Calculated properties

Q: What does VASP (LDA) give for 30 nm of Ge with 3.2×10²⁰ cm⁻³ Ga on 1×10¹⁷ cm⁻³ P, after 0.2 s at 750 °C?
A: The active doping level at the surface is 30.1 10¹⁹ cm⁻³.